bare (110) face of tungsten, Hf(NO3)4 adsorbed on a full inhibitor layer of butanethiol (bound by BuSH → C4H9S* + ½ H2; 6.1 per nm²), slab cell with a surface area of 1.48 nm² by transition-state theory on rev-vdW-DF2//r2SCAN+rVV10 (remark: not checked against measurements; the adsorbed precursor is ionized, so this holds only at about one per cell; with estimated vibrations) → Arrhenius activation energy Ea,des for desorption of the intact molecule, T = 250 °C 0.71 eV, log10 of the first-order rate constant for molecular desorption in s⁻¹ at 150 °C 9.1, log10 of the first-order rate constant for molecular desorption in s⁻¹ at 250 °C 10.8, log10 of the first-order rate constant for molecular desorption in s⁻¹ at 350 °C 11.9
amorphous SiO2 with 4.1 OH per nm², reaction O-H* + Ru(EtCp)2 → O-Ru(EtCp)* + EtCpH (Ru(EtCp)2 = bis(ethylcyclopentadienyl)ruthenium) at a full inhibitor layer of 1,3-dimethylimidazol-2-ylidene (bound by IMe + H* → C5H9N2*; 0.7 per nm²), 1.45 nm² cell, gas at 10 Pa by transition-state theory on rev-vdW-DF2//r2SCAN+rVV10 (remark: not checked against measurements; one patch of a glass that a learned potential made; the product can fall back, so it assumes a further step that takes 1 s; the slab has a lower form; with estimated vibrations) → log10 of the net rate per site in s⁻¹ at 150 °C, ignoring competing reactions -17.8, log10 of the net rate per site in s⁻¹ at 250 °C, ignoring competing reactions -14.1, log10 of the net rate per site in s⁻¹ at 350 °C, ignoring competing reactions -12.2
monoclinic HfO₂(1̄11) hydroxylated to 2.3 OH/nm² at terminal sites and 2.3 OH/nm² at bridging sites, tetrakis(dimethylamido)hafnium adsorbed on a full inhibitor layer of (dimethylamino)trimethylsilane (bound by SiMe3(NMe2) + H* → SiC3H9* + C2H7N; 3.1 per nm²), slab cell with a surface area of 1.31 nm² by r2SCAN+rVV10 (remark: not checked against measurements) → molecular adsorption energy (negative if bound) -0.66 eV
clean (100) surface of TiN, tricarbonyl(trimethylenemethane)ruthenium adsorbed on a full inhibitor layer of methanesulfonic acid (bound by MeSO3H → CH3SO3* + ½ H2; 5.6 per nm²), slab cell with a surface area of 1.78 nm² by optB88-vdW//r2SCAN+rVV10 (remark: not checked against measurements; its electronic state is in doubt) → molecular adsorption energy (negative if bound) -0.51 eV
bare (0001) face of ruthenium, reaction C2H5S* → C2H5* + S* at a full inhibitor layer of diethyl disulfide (bound by Et2S2 → 2 C2H5S*; 2.5 per nm²), slab cell with a surface area of 1.57 nm² by transition-state theory on r2SCAN+rVV10 (remark: this method missed its lab check on layers' densities and losses; with estimated vibrations) → Arrhenius parameter Ea for the forward rate constant at 250 °C 0.55 eV, common logarithm of the preexponential factor (in s⁻¹) of the forward rate constant at 250 °C 13.2, log10 of the forward reaction rate constant in s⁻¹, T = 250 °C 7.9, log10(r_fwd / s⁻¹) per site at 250 °C, reverse reaction neglected 7.9
bare CoSi2(111), ending in a Si-Co-Si trilayer, reaction MoCl5 → MoCl4* + Cl*, 1.10 nm² cell by optB88-vdW//r2SCAN+rVV10 (remark: r2SCAN+rVV10 missed its lab check on barriers; a lower, reacted state exists) → transition-state energy relative to the adsorbed state 0.05 eV
OH-terminated a-MoO₃ (4.1 OH/nm²) as a model for molybdenum native oxide, reaction [C5H4N]H* + HfCl4 → [C5H4N]HfCl3* + HCl at a full inhibitor layer of pyridine (bound by pyridine → C5H4N* + H*; 2.0 per nm²), 10 Pa gas pressure, 1.46 nm² cell by transition-state theory on optB88-vdW//r2SCAN+rVV10 (remark: not checked against measurements; a structure isn't fully relaxed; from a constrained structure, not a true saddle; its electronic state is in doubt; one patch of a glass that a learned potential made; with estimated vibrations) → log10 of the net rate per site in s⁻¹ at 150 °C, ignoring competing reactions -10.8, log10 of the net rate per site in s⁻¹ at 250 °C, ignoring competing reactions -6.1, log10 of the net rate per site in s⁻¹ at 350 °C, ignoring competing reactions -2.9
amorphous Al₂O₃ with 7.2 OH/nm², reaction MoCl5 → MoCl4* + Cl* at a full inhibitor layer of octylphosphonic acid (bound by OctPO3H2 → OctPO3H2*; 4.5 per nm²), 10 Pa gas pressure, 1.11 nm² cell by transition-state theory on r2SCAN+rVV10 (remark: not checked against measurements; from a constrained structure, not a true saddle; one patch of a glass that a learned potential made; the reference layer relaxed to a lower form; the slab has a lower form; with estimated vibrations) → log10 of the frequency factor for reaction of the adsorbed molecule in s⁻¹ at 400 °C 10.3, base-10 logarithm of the unimolecular rate constant from the adsorbed state in s⁻¹ at 400 °C -24.6
bare TiN(100) vs. a-SiO₂, σ(OH) = 4.1 nm⁻², initial uptake of trihydrido(trimethylamine)aluminium with no inhibitor, 10 Pa precursor partial pressure by transition-state theory on rev-vdW-DF2//r2SCAN+rVV10 (no better than guessing on published processes) (remark: this method missed its lab check on sticking probabilities; first steps on ideal surfaces, not a film's selectivity; one patch of a glass that a learned potential made; the limits are for a further step that takes 1 s or no time; the slab has a lower form; this approach missed its lab check on selectivity; uptake on TiN(100) may be too high) → lower limit of lg(r_TiN(100)/r_SiO₂) at 350 °C -2.2, upper limit of the common logarithm of the ratio of the uptake rate on the (100) surface of TiN to that on SiO₂ at 350 °C 0.2
amorphous Si₃N₄ film surface with NH₂ and NH site densities of 4.3 and 4.3 nm⁻², respectively, (1,3-cyclohexadiene)(methylcyclopentadienyl)iridium adsorbed, slab cell with a surface area of 1.16 nm² by r2SCAN+rVV10 (remark: one patch of a glass that a learned potential made; the slab has a lower form) → nearest-neighbour distance from the molecule's H to surface Si 2.94 Å, net Bader charge of the adsorbed molecule -0.02 e
bare (110) face of copper, reaction MoCl5 → MoCl4* + Cl*, 10 Pa gas pressure, 1.08 nm² cell by transition-state theory on optB88-vdW//r2SCAN+rVV10 (remark: r2SCAN+rVV10 missed its lab check on sticking probabilities; the saddle may be that of another motion) → log10 of the net rate per site in s⁻¹ at 150 °C, ignoring competing reactions 4.2, log10 of the net rate per site in s⁻¹ at 250 °C, ignoring competing reactions 4.1, log10 of the net rate per site in s⁻¹ at 350 °C, ignoring competing reactions 4.0, log10 of the net rate per site in s⁻¹ at 450 °C, ignoring competing reactions 3.8